DFT results

Formula, Symmetry, Case, Functional, Remark, Result
tetragonal PdLaSb2, "P4/nmm, no. 129", "(100) surface plane, 4.5 Å thin film", HISS+SOC, doubtful: it includes the strain energy of another functional's geometry, surface energy 0.8 J/m2
tetragonal Pd4PtFe5, "P4/mmm, no. 123", -, r2SCAN, -, lattice constant a 2.714 Å; lattice constant c 18.66 Å; density 10.87 g/cm³; mean distance to the nearest neighbour 2.675 Å; shortest distance between two atoms 2.673 Å
monoclinic Pd2Pt8Rh, "C2/m, no. 12", "(100) surface plane, 13.6 Å thin film", r2SCAN, -, work function 5.0 eV
orthorhombic MoW5V6, "Immm, no. 71", "(001) surface plane, 6.4 Å thin film", PBEsol+DMFT, -, largest lasting moment of a d shell in the paramagnet 0.347 μB; largest instantaneous moment of a d shell 1.894 μB; mass enhancement of the quasiparticles 1.212
tetragonal In2S2Te, "I41md, no. 109", "As-for-S substitution, sublattice concentration 1/12", HSE06, doubtful, net spin moment of the cell 0.500 μB; largest spin moment on one atom 0.177 μB
TaVW4, P4/mmm, "neutral Ta-on-W antisite (next to 4 Ta, 1 V and 9 W), 24-atom cell, from the pure elements", r2SCAN, -, formation energy 0.2 eV
rhombohedral CdNa4As2, "R-3m, no. 166", -, r2SCAN, -, lattice constant a 5.108 Å; lattice constant c 26.28 Å
ScVO4, P2/c, "(010) surface, 15.6 Å film", r²SCAN+rVV10, -, electron affinity 5.6 eV
tetragonal Ni2ScGe2, "I4/mmm, no. 139", "(100) surface plane, 7.7 Å thin film", r2SCAN, -, surface energy 1.7 J/m2
rhombohedral Sn2Pb3Se4Te, "R3m, no. 160", "(11-20) surface plane, 8.6 Å thin film", HSE06, -, surface energy 0.2 J/m2
orthorhombic Sn3Mg4, "Immm, no. 71", "(100) surface plane, 8.1 Å thin film", PBEsol, -, surface energy 0.7 J/m2
trigonal Al9Cu2Ni2Pt2, "P-3m1, no. 164", "Ga-for-Al substitution (next to 6 Ni), sublattice concentration 1/27", r²SCAN+SOC, doubtful: it includes the strain energy of another functional's geometry, substitution energy 0.4 eV
rhombohedral Sn3TiS7Se, "R3m, no. 160", "As-for-S substitution (site 3 of 3), sublattice concentration 1/14", optB86b-vdW, -, calculated widest gap near the Fermi level 0.391 eV; calculated gap between filled and empty levels 0.000 eV
rhombohedral Al4GaN2As3, "R3m, no. 160", "(11-20) surface plane, 5.5 Å thin film", r2SCAN, "doubtful: the cells may differ in a second way, such as a distortion that only some of them made, so their differences needn't come from the stated change", calculated smallest direct gap 0.893 eV
gamma-trititanium pentoxide, -, "F-for-O substitution (site 1 of 3), sublattice concentration 1/20", SevenNet-0 (machine-learned potential), -, substitution energy 0.4 eV
orthorhombic Co2LaSiN, "Cmcm, no. 63", -, LDA, -, density of states within about 0.4 eV of the Fermi level 0.884 states/eV per atom; spin polarisation near the Fermi level -1.75 %; largest spin moment on one atom 0.387 μB